Computed values

compound; space group; method; bulk modulus B [GPa]
Hf1 Mo1 Sb4; Cm; r²SCAN; 97
C3 Nb2 Zr2; R-3m; r²SCAN; 227
Ga2 Se5; I4/m; r2SCAN+rVV10; 30
C2 Ga1 V5; Immm; r2SCAN+rVV10; 235